Li₂Mg₃ZrO₆ (space group C2/m), neutral vacant oxygen site by HSE06 => net magnetic moment of the vacancy supercell relative to the pristine supercell 0.00 Bohr magnetons
MgMnW3N5 (space group R3m), neutral N vacancy by r2SCAN => net magnetic moment of the vacancy supercell relative to the pristine supercell 0.03 Bohr magnetons
Li₂GaAlO₄ (space group P2/m), neutral vacant gallium site by r2SCAN => net magnetic moment of the vacancy supercell relative to the pristine supercell 3 Bohr magnetons
InIr₃Te₂S₃ (space group P2₁2₁2₁), neutral vacant tellurium site by r2SCAN+rVV10 => net magnetic moment of the vacancy supercell relative to the pristine supercell 0.00 Bohr magnetons
Li₈Ag₂₄Po₅ (space group P-3), neutral vacant lithium site by r2SCAN => net magnetic moment of the vacancy supercell relative to the pristine supercell 0.00 Bohr magnetons
HgCd₂BeO₄ (space group Pmn2₁), neutral vacant cadmium site by r2SCAN => net magnetic moment of the vacancy supercell relative to the pristine supercell 0.00 Bohr magnetons
HgMo₂Te₄ (space group P-3m1), neutral vacant tellurium site by r2SCAN+rVV10 => net magnetic moment of the vacancy supercell relative to the pristine supercell 0.00 Bohr magnetons
MnV₂(PO₄)₂ (space group P2₁/c), neutral vacant manganese site by r2SCAN+U => net magnetic moment of the vacancy supercell relative to the pristine supercell 3 Bohr magnetons
In₆Se₇ (space group P2₁/m), neutral vacant indium site by r2SCAN+rVV10 => net magnetic moment of the vacancy supercell relative to the pristine supercell 0.00 Bohr magnetons
RhAsSe (space group R3), neutral vacant arsenic site by r2SCAN+rVV10 => net magnetic moment of the vacancy supercell relative to the pristine supercell 0.00 Bohr magnetons
Cu2NiFeS4 (space group P-42m), neutral Cu vacancy by r2SCAN => net magnetic moment of the vacancy supercell relative to the pristine supercell 0.00 Bohr magnetons
α-V₂O₅, neutral vacant oxygen site by r2SCAN => net magnetic moment of the vacancy supercell relative to the pristine supercell 2 Bohr magnetons